Simulation summary

- Ge in Fd-3m, ordered alloy with Ti on 1 of 16 Ge sites, neutral Ge15Ti cell of symmetry F-43m, in tension along [111], other stresses relaxed: DFT-r2SCAN strain energy (at 15% tensile strain) 154.1 meV/atom, strain energy (at 17.5% tensile strain) 198.0 meV/atom, strain energy (at 18.6% tensile strain) 218.4 meV/atom, strain energy (at 20% tensile strain) 242.1 meV/atom
- cubic AsB in F4̄3m, no. 216, stretched along [110], otherwise unconstrained: DFT-r2SCAN strain energy (at 15% tensile strain) 217.9 meV/atom, strain energy (at 17.5% tensile strain) 279.7 meV/atom, strain energy (at 20% tensile strain) 344.4 meV/atom, strain energy (at 22.5% tensile strain) 410.8 meV/atom, strain energy (at 25% tensile strain) 477.6 meV/atom, strain energy (at 27.5% tensile strain) 543.2 meV/atom
- cubic O₃SrTi in Pm3̄m, no. 221, cubic perovskite structure, in tension along [111], other stresses relaxed: DFT-r2SCAN (remark: in r2SCAN the structure is unstable, or nearly so, even before it's strained; run without spin, though a magnetic state lies lower at the highest stress) strain energy (at 30% tensile strain) 679.8 meV/atom, strain energy (at 32.5% tensile strain) 773.8 meV/atom, strain energy (at 35% tensile strain) 870.4 meV/atom, strain energy (at 37.5% tensile strain) 969.3 meV/atom, strain energy (at 40% tensile strain) 1069.8 meV/atom, strain energy (at 42.5% tensile strain) 1171.2 meV/atom
- cubic Pd in Fm3̄m, no. 225, (111)[112̄] shear loading, all other σij = 0: DFT-r2SCAN (remark: a lower, probably false magnetic state was set aside) strain energy (at 17.5% shear strain) 18.3 meV/atom, strain energy (at 18.4% shear strain) 19.8 meV/atom, strain energy (at 19.2% shear strain) 21.4 meV/atom, strain energy (at 21% shear strain) 24.5 meV/atom, strain energy (at 24.5% shear strain) 30.1 meV/atom
- Si in Fd3̄m, no. 227, ordered alloy formed by replacing 1 out of every 16 Si atoms with Zn, charge-neutral Si₁₅Zn cell with F4̄3m symmetry, under [111] uniaxial tensile stress, remaining stresses zero: DFT-r2SCAN strain energy (at 1% tensile strain) 0.9 meV/atom, strain energy (at 2.5% tensile strain) 5.1 meV/atom, strain energy (at 5% tensile strain) 18.8 meV/atom, strain energy (at 7.5% tensile strain) 42.1 meV/atom, strain energy (at 10% tensile strain) 75.9 meV/atom, strain energy (at 12.5% tensile strain) 119.2 meV/atom
- rhombohedral Al₂O₃ in R3̄c, no. 167, α-Al2O3 structure type, shear plane (011̄2), shear direction [011̄1̄], other σij = 0: DFT-r2SCAN strain energy (at 21% shear strain) 209.1 meV/atom, strain energy (at 24.5% shear strain) 279.2 meV/atom, strain energy (at 28% shear strain) 354.7 meV/atom
- rhombohedral LiO₃Ta in R3c, no. 161, LiNbO₃-type, uniaxial tension along [101̄0], other stress components relaxed: DFT-r2SCAN strain energy (at 1% tensile strain) 0.6 meV/atom, strain energy (at 2.5% tensile strain) 3.9 meV/atom, strain energy (at 5% tensile strain) 15.2 meV/atom, strain energy (at 7.5% tensile strain) 32.6 meV/atom, strain energy (at 8.8% tensile strain) 42.8 meV/atom, strain energy (at 9.5% tensile strain) 49.2 meV/atom
- Ta in Im-3m, in tension along [110], other stresses relaxed: DFT-r2SCAN (remark: past the first instability in r2SCAN) strain energy (at 40% tensile strain) 984.2 meV/atom